Simulation summary

* TiV6Mo5 in Cmmm: r2SCAN+rVV10 ratio of the second-greatest to the greatest of the three principal plasma energies 0.86, share of sunlight that a flat surface absorbs 33 %, transmittance of daylight through a film 10 nm thick 15 %, plasmonic quality −ε1/ε2 at 633 nm 0.03, reflectance at 633 nm 59 %, contrast of the reflectance between polarisations at 633 nm 1 points
* NiAs-type scandium monotelluride: r2SCAN+rVV10 ratio of the second-greatest to the greatest of the three principal plasma energies 0.71, share of sunlight that a flat surface absorbs 58 %, transmittance of daylight through a film 200 nm thick 1 %, plasmonic quality −ε1/ε2 at 555 nm 0.00, reflectance at 555 nm 22 %, contrast of the reflectance between polarisations at 555 nm 2 points
* hexagonal Laves phase zirconium dialuminide: DFT (r2SCAN) ratio of the second-greatest to the greatest of the three principal plasma energies 0.84, share of sunlight that a flat surface absorbs 43 %, transmittance of daylight through a film 200 nm thick 0.00 %, plasmonic quality −ε1/ε2 at 555 nm 0.00, reflectance at 555 nm 54 %, contrast of the reflectance between polarisations at 555 nm 5 points
* Sc4ZrN4 in I4/m: DFT (r2SCAN) ratio of the second-greatest to the greatest of the three principal plasma energies 1, share of sunlight that a flat surface absorbs 54 %, transmittance of daylight through a film 200 nm thick 0.00 %, plasmonic quality −ε1/ε2 at 555 nm 0.00, reflectance at 555 nm 27 %, contrast of the reflectance between polarisations at 555 nm 22 points
* Ta5S2 in I4/mmm: DFT (r2SCAN) ratio of the second-greatest to the greatest of the three principal plasma energies 1, share of sunlight that a flat surface absorbs 42 %, transmittance of daylight through a film 10 nm thick 23 %, plasmonic quality −ε1/ε2 at 633 nm 0.00, reflectance at 633 nm 55 %, contrast of the reflectance between polarisations at 633 nm 8 points
* Ni3TeSe in P21/m: r2SCAN+rVV10 ratio of the second-greatest to the greatest of the three principal plasma energies 0.83, share of sunlight that a flat surface absorbs 42 %, transmittance of daylight through a film 10 nm thick 39 %, plasmonic quality −ε1/ε2 at 633 nm 0.54, reflectance at 633 nm 60 %, contrast of the reflectance between polarisations at 633 nm 9 points
* In2Bi in P63/mmc: r2SCAN+rVV10 ratio of the second-greatest to the greatest of the three principal plasma energies 1, share of sunlight that a flat surface absorbs 21 %, transmittance of daylight through a film 10 nm thick 11 %, plasmonic quality −ε1/ε2 at 1550 nm 0.60, reflectance at 1550 nm 83 %, contrast of the reflectance between polarisations at 1550 nm 2 points
* Ti4NbN4 in I4/m: DFT (r2SCAN) ratio of the second-greatest to the greatest of the three principal plasma energies 1, share of sunlight that a flat surface absorbs 37 %, transmittance of daylight through a film 10 nm thick 20 %, plasmonic quality −ε1/ε2 at 633 nm 0.32, reflectance at 633 nm 67 %, contrast of the reflectance between polarisations at 633 nm 6 points